First-principles data

According to r2SCAN meta-GGA, IrZrSr2O6 (Fm-3m) has an energy of formation of -2.71 eV per atom.
According to r2SCAN meta-GGA, Zn8Mg3Ca3 (Immm) has an energy of formation of -0.23 eV per atom.
At the r2SCAN meta-GGA level, IrFeZrSc (F-43m) shows an energy of formation of -0.57 eV per atom.
At the r2SCAN+U level, W2NiMgO8 (P1) shows an energy of formation of -2.22 eV per atom.
At the r2SCAN meta-GGA level, Pt4Mg5Y9 (P4/mmm) shows an energy of formation of -0.71 eV per atom.
At the r2SCAN+rVV10 level, K2Ca3I8 (C2/m) shows an energy of formation of -1.78 eV per atom.
According to r2SCAN meta-GGA, Al3CuRu2 (Cmmm) has an energy of formation of -0.67 eV per atom.
At the r2SCAN meta-GGA level, Ga4Ca3Ge4 (C2/m) shows an energy of formation of -0.44 eV per atom.
At the r2SCAN+rVV10 level, C16H38N4O4 (P-1) shows an energy of formation of -0.34 eV per atom.
At the r2SCAN+rVV10 level, Zr3Te2S4 (P3m1) shows an energy of formation of -1.54 eV per atom.
At the r2SCAN meta-GGA level, NiFeLa2Si4 (Amm2) shows an energy of formation of -0.69 eV per atom.
According to r2SCAN meta-GGA, Ni4YLa (F-43m) has an energy of formation of -0.29 eV per atom.